Computed values

PBEsol predicts that the band of the symmetric Si-Cl stretch of Cl bonded to Si (one mode per cell) at the reacting site before the step O-H* + O-SiCl3* → (O)2SiCl2* + HCl (earlier: SiCl4 binds at O-H and loses Cl as HCl) on a-SiO2 with 4.1 surface OH sites per nm² (cell area 1.5 nm²) (remark: not checked against measurements; one small patch, and a learned potential made the glass; less sure, as it couples to atoms that were held) has an infrared intensity (per cell, field normal to the surface) of 13 km/mol.
PBEsol predicts that the band of the wag of AsH2 bonded to Si (mixed with the antisymmetric Si-C stretch of CH bonded to three Si; skeletal bend at CH bonded to three Si; one mode per cell) at the reacting site after the step AsH3(g) → AsH2* + H* (at the two atoms of one dimer (bare Si and bare C)) on clean Si(001)-2×1 (2.4 nm² cell) (remark: not checked against measurements; the product may have lower forms; less sure, as it couples to atoms that were held) has an infrared intensity (per cell, field normal to the surface) of 1.0 km/mol.